{"compound": "SnIn2MgAs4(103)", "space_group": "I-42m", "method": "r²SCAN+rVV10", "surface energy per unit area [J/m2]": 0.79}
{"compound": "defect chalcopyrite mercury gallium telluride(103)", "method": "r²SCAN+rVV10", "surface energy per unit area [J/m2]": 0.48}
{"compound": "Cd2SnSiAs4", "space_group": "I-4", "system": "(110) surface", "method": "r²SCAN+rVV10", "surface energy per unit area [J/m2]": 0.73}
{"compound": "Ti16C5N3(11-1)", "space_group": "Cm", "method": "r2SCAN", "surface energy per unit area [J/m2]": 2.30}
{"compound": "Sc3Te(131)", "space_group": "Cmcm", "method": "r2SCAN", "surface energy per unit area [J/m2]": 0.98}
{"compound": "Ti3TaN2", "space_group": "Cmcm", "system": "(112) surface", "method": "r2SCAN", "surface energy per unit area [J/m2]": 2.66}
{"compound": "AlFe3C(0001)", "space_group": "R-3m", "method": "r2SCAN", "surface energy per unit area [J/m2]": 2.36}
{"compound": "Pt3Ti2(010)", "space_group": "Cmcm", "method": "r2SCAN", "surface energy per unit area [J/m2]": 1.66}
{"compound": "CdAsP(100)", "space_group": "Pna21", "method": "r2SCAN", "surface energy per unit area [J/m2]": 0.48}
{"compound": "ZrHf(20-23)", "space_group": "P-6m2", "method": "LDA", "surface energy per unit area [J/m2]": 1.99}
{"compound": "MnHf2Si2(310)", "space_group": "P4/mbm", "method": "r2SCAN", "surface energy per unit area [J/m2]": 2.03}
{"compound": "Bi2NiHf6(21-30)", "space_group": "P-62m", "system": "no spin", "method": "r2SCAN", "surface energy per unit area [J/m2]": 1.53}
{"compound": "Ti5Al2C2N", "space_group": "R-3m", "system": "(01-15) surface", "method": "r2SCAN", "surface energy per unit area [J/m2]": 2.19}
{"compound": "SrZnB2O5", "space_group": "C2", "system": "(201) surface", "method": "r2SCAN", "surface energy per unit area [J/m2]": 0.81}
{"compound": "VNi15Sn4", "space_group": "P4/mmm", "system": "(115) surface, no spin", "method": "r2SCAN", "surface energy per unit area [J/m2]": 1.69}
{"compound": "La3Au3Sb4", "space_group": "I-43d", "system": "(310) surface", "method": "r2SCAN", "remark": "may be polar", "surface energy per unit area [J/m2]": 0.94}
{"compound": "Cu5PdLa2(031)", "space_group": "Cmcm", "method": "r2SCAN", "remark": "perhaps lowered by a distortion", "surface energy per unit area [J/m2]": 1.10}
{"compound": "LiHgI3", "space_group": "Cmc21", "system": "(190) surface", "method": "r²SCAN+rVV10", "remark": "perhaps lowered by a distortion", "surface energy per unit area [J/m2]": 0.18}
{"compound": "hcp titanium(10-13)", "method": "r2SCAN", "surface energy per unit area [J/m2]": 2.20, "experiment": "Ti (P63/mmc): mean surface energy 1.7 J/m²"}
{"compound": "NiMg2La(112)", "space_group": "Cmcm", "system": "no spin", "method": "r2SCAN", "surface energy per unit area [J/m2]": 0.95}
{"compound": "Ba5O4(100)", "space_group": "I4/m", "method": "r2SCAN", "surface energy per unit area [J/m2]": 0.31}
{"compound": "GeSiO4(100)", "space_group": "I-4", "method": "r2SCAN", "surface energy per unit area [J/m2]": 1.20}
{"compound": "In3Sc9N2(201)", "space_group": "P4/mmm", "method": "r²SCAN+rVV10", "surface energy per unit area [J/m2]": 1.67}
{"compound": "Si3P4(110)", "space_group": "I-42m", "method": "r2SCAN", "surface energy per unit area [J/m2]": 0.93}
{"compound": "spessartine garnet Al2Mn3Si3O12(110)", "method": "r²SCAN+U", "surface energy per unit area [J/m2]": 2.37}
{"compound": "InPdSc2(110)", "space_group": "Fm-3m", "method": "r2SCAN", "surface energy per unit area [J/m2]": 1.05}
{"compound": "Sc2BiSe", "space_group": "P63/mmc", "system": "(20-21) surface", "method": "r2SCAN", "surface energy per unit area [J/m2]": 0.83}
{"compound": "Sn3TiNd4O14(11-20)", "space_group": "R-3m", "method": "r2SCAN", "surface energy per unit area [J/m2]": 1.90}
{"compound": "CeFe4Al8", "space_group": "I4/mmm", "system": "(100) surface", "method": "r2SCAN", "surface energy per unit area [J/m2]": 1.61}
{"compound": "Li2Ba4Cd3P6", "space_group": "Cmcm", "system": "(043) surface", "method": "r2SCAN", "remark": "perhaps lowered by a distortion", "surface energy per unit area [J/m2]": 0.74}
{"compound": "bcc barium metal(100)", "method": "r2SCAN", "surface energy per unit area [J/m2]": 0.34}
{"compound": "Ag2Ba2Te3(100)", "space_group": "C2/m", "method": "r2SCAN", "surface energy per unit area [J/m2]": 0.31}